Simulation summary

1. tetragonal Hg2Cd3S4Se (space group I-4m2, tetragonal), cell parameters taken from Hg2Mg3S4Se: HSE06 hybrid DFT computed smallest direct gap 1.381 eV
2. rhombohedral Rb3K2LiP2 (space group R-3m, rhombohedral): WC computed smallest direct gap 0.919 eV
3. monoclinic Sr2GeO2Te2 (space group C2/m, monoclinic), under 6 GPa pressure: B3PW91 computed smallest direct gap 2.000 eV
4. monoclinic In2PbCl2Br2 (space group C2/m, monoclinic), biaxially strained by -2.4% in the (001) plane: DFT-LDA computed smallest direct gap 1.765 eV